gaseous TaOBr⁺, cation of: bromooxotantalum by ωB97M-V//ωB97X-D3(BJ) -> lowest-energy spin multiplicity 2
gas-phase dissociation InMe2(OiPr)⁻ → InMe(OiPr) + CH3⁻ by ωB97M-V//ωB97X-D3(BJ) (remark: not checked against measurements) -> 0 K dissociation energy 3.15 eV
SiH3N(CH3)2(ads) → SiH2N(CH3)2(ads) + H(ads) on hexagonal MoSi2(10-11) (Si termination) by optB88-vdW//rev-vdW-DF2 (remark: not checked against measurements; the surface itself rearranges) -> ΔEr (each adsorbed species calculated separately) -1.08 eV
the reaction AlF* + H* → Al* + HF* on Al/Rh-terminated RhAl(110) by harmonic transition-state theory on RPBE//rev-vdW-DF2 (remark: no saddle was found on the path) -> log₁₀(k1/s⁻¹), forward step, per site with θ = 1 for each adsorbed reactant, T = 200 °C -12.5, log₁₀(k1/s⁻¹), forward step, per site with θ = 1 for each adsorbed reactant, T = 300 °C -7.7, log₁₀(k1/s⁻¹), forward step, per site with θ = 1 for each adsorbed reactant, T = 400 °C -4.3
amorphous indium gallium zinc oxide with an atomic ratio of In:Ga:Zn = 2:1:3, metal with a share of the trapped electrons at interstitial H (charge -1; with two electrons trapped on metals) by LAK ΔSCF on r²SCAN geometries (remark: not checked against measurements; a learned potential made the glass; without the cell's charged background, about 0.2 eV higher per unit of positive charge; some sites may ionize in a larger cell; most sites include a lasting rearrangement of the glass; most sites are probably less stable than at charge +1) -> mean shift in In 3d core-electron binding energy (ΔCEBE) across 6 sites where the atom is indium, measured from that element's average in the defect-free film -0.27 eV, In 3d binding energy minus its mean value in the defect-free film (minimum over 6 In sites) -0.66 eV, shift in In 3d core-electron binding energy (ΔCEBE) from the In average of the film without defects, maximum of 6 indium sites 0.16 eV
a-HfO2 (6.7 OH/nm²), reaction O-H* + Hf(NMe2)4 → O-Hf(NMe2)3* + HNMe2 (Hf(NMe2)4 = tetrakis(dimethylamido)hafnium) at a full inhibitor layer of ethanethiol (bound by EtSH + OH* → C2H5S* + H2O; 3.3 per nm²), less one molecule per cell,, 1.19 nm² surface unit cell by ωB97M-V//r²SCAN+rVV10 (remark: not checked against measurements; one patch of a glass that a learned potential made) -> reaction energy from the separated reactants to the adsorbed products -2.05 eV
polar orthorhombic HfO2 (space group Pca2_1) with 3.12% of the cations replaced by La and 1.56% of the anions replaced by F, 0 GPa, one Hf31LaO63F quasirandom supercell, spatially uniform +P to −P switching, cross-plane oxygen motion through Pbcm by r²SCAN+rVV10 (remark: this method missed its lab check; real films switch at far lower fields) -> homogeneous-switching coercive field from the path's steepest slope, forward 16.9 MV/cm, intrinsic Ec from the steepest slope of the path (backward) 16.9 MV/cm
the gas-phase reaction ReCp(CO)2(thf) → ReCp(CO)(thf) + CO, thf: tetrahydrofuran by a collision-limit estimate on CCSD(T)//PBE0-D3(BJ) (remark: not checked against measurements) -> upper bound on log10(k∞/s⁻¹) at 200 °C -7.9, upper bound on log10(k∞/s⁻¹) at 300 °C -3.4, upper bound on log10(k∞/s⁻¹) at 400 °C -0.2
amorphous Ga-Zn oxide (Ga:Zn = 5:1), O atom (neighbours Ga at 1.84 Å (which has 5 O), Zn at 1.87 Å (4 O), Ga at 1.87 Å (5 O); 2.74 Å from the defect) at an O vacancy holding one H (charge +1; as H on metal; the missing O was bonded to 3 Ga; nearest metals Ga at 1.8 Å, Ga at 2.0 Å, Ga at 2.0 Å, Zn at 3.2 Å and Ga at 3.4 Å) by HSE06 ΔSCF on r²SCAN geometries (remark: not checked against measurements; a learned potential made the glass; includes a lasting rearrangement of the glass; without the cell's charged background, about 0.2 eV higher per unit of positive charge) -> O 1s binding energy relative to the average for oxygen in the defect-free film -0.82 eV
a-InGaZnO4 (6.9 OH/nm²), N atom (bonded to 2 C and Hf; one of 2 alike) of intact adsorbed HfCp(NMe2)3, surface coverage 0.86 nm⁻² by r²SCAN ΔSCF on r²SCAN+rVV10 geometries (remark: its lab check passed, but had no case like this; one small patch, and a learned potential made the glass; the surface is metastable, as it has a lower form) -> binding energy Eb of the nitrogen 1s level with respect to the vacuum level of the surface without adsorbates (calibrated to one measured line) 402.57 eV
ordered Hf0.5Zr0.5O2 [P2_1], O-site S, ordered alloy, substitution at a 2a site surrounded by 2 zirconium, 1 hafnium and 1 oxygen atoms, on average 2.21 Å away by r²SCAN with HSE06 band edges (remark: a further charge may be stable) -> maximum stable charge state 4 e, lowest value of q among the stable charge states 0.00 e
the aqueous equilibrium [Mn(H2O)6]²⁺ + C6H4N3⁻ ⇌ [Mn(C6H4N3)(H2O)5]⁺ + H2O, ligand, in any protonation state: benzotriazole by r²SCAN-D4/SMD//B3LYP-D4 with 12 explicit outer waters (remark: the same calculation in ωB97M-V/SMD missed its lab check; the method's mean absolute error on like measurements is 1.9 log units) -> log10 of the complex formation constant at 25 °C 2.3
layered hexagonal (held flat) GaN with Zn on 6.25% of the cation sites and compensating vacancies on 2.08% of the N sites, stress-free, one quasi-random Ga45Zn3N47 cell by r²SCAN (remark: not checked against measurements) -> ΔE relative to wurtzite 449.8 meV per formula unit
OSiO* ⟶ SiO* + O* at the Si-terminated (011) facet of IrSi (lattice constants b < a < c) by rev-vdW-DF2 (remark: not checked against measurements) -> ΔEr (each adsorbed species calculated separately) 1.22 eV
RhSi [Pnma], Rh excess of 0.2 at.% by RPBE + transition-state theory with r²SCAN vibrations (remark: the same calculation in r2SCAN missed its lab check on diffusion in compounds; a lower path may exist) -> -d ln D/d(1/kBT) at 300 °C, D being the net-transport (not tracer) diffusivity of Si along a 1.37 eV, base-10 logarithm of the net-transport diffusion coefficient of silicon along [100], as distinct from its tracer value, in cm²/s at 100 °C -24.1, base-10 logarithm of the net-transport diffusion coefficient of silicon along [100], as distinct from its tracer value, in cm²/s at 300 °C -17.6, base-10 logarithm of the net-transport diffusion coefficient of silicon along [100], as distinct from its tracer value, in cm²/s at 400 °C -15.9
initially bare Al(100), after adsorbing 3.1 Cl per nm², 1.27 nm² cell by r²SCAN+rVV10 (remark: a rebuilt layer, which a real surface needn't reach; from a provisional projection) -> mean ICOHP in the starting surface of the aluminum–aluminum back bonds that remain intact, surface Al subsequently bonded to 1 added Cl -1.94 eV, avg. ICOHP (Al–Al back bonds, intact), after modification, surface Al bound to 1 added Cl -2.12 eV
MnP-type NiSi [Pnma], Si on Ni's site by PBEsol (remark: not checked against measurements) -> formation energy change ΔE_form for a -1.5% hydrostatic change in cell volume 87 meV, formation energy change ΔE_form for a +1.5% hydrostatic change in cell volume -87 meV, formation energy shift under -2% in-plane biaxial strain on (001) 154 meV, formation energy shift under +2% in-plane biaxial strain on (001) -234 meV, ΔEf at -1% strain under uniaxial stress along [100] -26 meV, ΔEf at +1% strain under uniaxial stress along [100] 17 meV
gaseous MoCl(OMe), name: chloro(methoxo)molybdenum by binary-encounter-Bethe (BEB) theory on Hartree-Fock orbitals with an ωB97M-V threshold (remark: not checked against measurements; Hartree-Fock's electronic state may differ from DFT's) -> total electron impact ionisation cross-section at 50 eV 11.5 Å², total electron impact ionisation cross-section at 70 eV 12.3 Å², total electron impact ionisation cross-section at 100 eV 12.0 Å², total electron impact ionisation cross-section at 200 eV 9.69 Å², total electron impact ionisation cross-section at 500 eV 5.76 Å², total electron impact ionisation cross-section at 1000 eV 3.51 Å²
gaseous ZrF4(thf), thf: tetrahydrofuran by PBE0-D3(BJ) -> dipole moment 6.49 D, highest occupied molecular orbital eigenvalue, ε_HOMO -8.79 eV, calculated frontier orbital energy gap 8.28 eV, zero point energy 334.2 kJ mol⁻¹, standard molar entropy at 298 K 478 J/(mol K), calculated harmonic wavenumber of the strongest IR absorption band 647 cm^-1
rutile phase of TiO2, stress-free, space group P42/mnm, the ideal rutile cell's axes a ≤ b by r²SCAN+rVV10 -> lattice parameter a 4.584 Å, length of lattice vector b 4.584 Å, c-axis lattice constant 2.951 Å, volume per formula unit 31.00 Å^3
amorphous indium gallium zinc oxide with an atomic ratio of In:Ga:Zn = 2:2:1, O atom (bonded to 2 In, 1 Ga and 1 Zn; 2.66 Å from the defect) at interstitial H (charge -1; as a hydroxyl; nearest metals Ga at 2.3 Å, Ga at 2.8 Å, In at 2.9 Å, Zn at 2.9 Å and In at 3.3 Å) by HSE06 on r²SCAN geometries (remark: such values missed their lab check; a learned potential made the glass; metals trap two of the electrons, and in HSE06 such forms are almost never as stable as charge +1; includes a lasting rearrangement of the glass) -> electric quadrupole coupling constant C_Q of the O-17 nucleus 3.25 MHz
amorphous indium gallium zinc oxide with an atomic ratio of In:Ga:Zn = 1:1:4, O atom (bonded to 1 Ga and 2 Zn; 2.30 Å from the defect) at an O vacancy (charge +2; the missing O was bonded to 1 In and 3 Zn; nearest metals In at 1.6 Å, Zn at 2.5 Å, Zn at 2.5 Å, Zn at 2.7 Å and Ga at 3.0 Å) by r²SCAN (remark: such values missed their lab check; a learned potential made the glass) -> electric quadrupole coupling constant C_Q of the O-17 nucleus 4.81 MHz, electric field gradient asymmetry parameter 0.56
reaction H2O2 + Si(OH)3(OSi(OH)3) → Si(OH)3(OOH) + Si(OH)4 in aqueous solution, undissociated solutes at 1 mol L⁻¹ in pure water, no explicit solvent molecules by DLPNO-CCSD(T)/CBS//B3LYP-D4 plus ωB97M-V/SMD solvation (remark: checked against only a few measurements) -> ΔG_rxn at 25 °C 24.5 kJ mol⁻¹
Rh2Si2Y [I4/mmm] by r²SCAN (remark: not checked against measurements) -> (ħω_p,a)² 13.7 eV², cc component of the squared intraband plasma frequency, (ħω_p,cc)² 28.4 eV²
near-interface oxygen vacancy at SiO2/4H-SiC(1-100), site in the amorphous SiO2 film, 0.3 Å off interface 2, CN = 2 (Si) by HSE06 (remark: one site in one model; a metastable level; this method missed its lab check; includes rebonding) -> optical charge-transition level from charge +1 to 0, relative to the 4H-SiC VBM 1.31 eV, structural relaxation energy after vertical charging, q = +1 to q = 0 1.19 eV, ΔQ = (Σ mi ΔR_i²)^½ between charge states +1 and 0 2.4 amu^½ Å
CsCl-type NiAl(110) with 4.3 Cl atoms per nm², deposited at random and annealed, mean of 2 samples, 93 Å² surface cell by r²SCAN (remark: not checked against measurements) -> fraction of reflected electrons with conserved in-plane wavevector 0.54, interband share of electron reflection 0.12
Ag at the coincidence-site interface formed by joining Cu(111) to Ru(0001), 1 solute per 0.72 nm², 13:12 surface unit cell match, twist angle 16.1°, Ru strain -2.7% and -2.7% by PBEsol (remark: the same calculation in r2SCAN missed its lab check; an idealized interface, with no sites tried inside the Ru; the conductor would break within itself first) -> Rice-Wang change in work of separation per solute atom, solute on the Ru fracture surface (negative if embrittling) -0.17 eV
a-Al2O3 on (-201)-oriented β-Ga2O3, O atom (bonded to 3 Ga at 1.78 to 1.94 Å; 2.9 Å from the defect's centre; 1.3 Å into the β-Ga2O3 from the interface) at an O vacancy with added F (charge +1; 1.1 Å into the β-Ga2O3 from the interface) in a stack by HSE06 ΔSCF (remark: atoms' shifts narrowly missed their lab check; one small model of the interface; the glass has partly ordered) -> core-level O 1s binding-energy shift (relative to the mean line inside the β-Ga2O3 without the defect) 0.51 eV
Si0.5Ge0.5(100), with OH on each dimer's Si and H on its Ge, on alternate sides of the row, after replacing 1.6 OH per nm² by Cl, 1.23 nm² cell by r²SCAN+rVV10 (remark: one random arrangement of the alloy) -> mean net atomic charge (Bader) before modification, surface Si that gains 1 added Cl neighbors 1.03 e, ⟨q_Bader⟩ after modification, surface Si coordinated by 1 added Cl 0.76 e, average bond length d_avg of unbroken back bonds to Ge and Si (pre-modification, surface Si that bonds to 1 added Cl) 2.401 Å, mean interatomic distance along the retained back-bonds between surface Si bound to 1 newly introduced Cl and its Ge and Si neighbours, following modification 2.396 Å
Ru interstitial in a-TiO2, charge q = +4, EF − E_VBM = Eg/2, mean of the per-cell minimum-energy sites by HSE06 on r²SCAN geometries (remark: not checked against measurements; a learned potential made the glass) -> solution energy (atomic Ru reference) -6.43 eV
O-loss channel forming CH⁻ in DEA to gaseous HCO by B2GP-PLYP-D3(BJ)//ωB97X-D3(BJ) (remark: not checked against measurements) -> thermodynamic threshold energy at 0 K 7.06 eV
amorphous indium gallium zinc oxide with an atomic ratio of In:Ga:Zn = 1:3:2, In atom (bonded to 5 O; 3.14 Å from the defect) at interstitial H (charge -1; as a hydroxyl; nearest metals Ga at 2.4 Å, Zn at 2.7 Å, Ga at 2.9 Å, In at 3.1 Å and In at 3.2 Å) by LAK on r²SCAN geometries (remark: such values missed their lab check, which had only other elements; a learned potential made the glass; metals trap two of the electrons, and in HSE06 such forms are almost never as stable as charge +1; includes a lasting rearrangement of the glass) -> ¹¹⁵In quadrupole coupling C_Q (eQV_zz/h) -283 MHz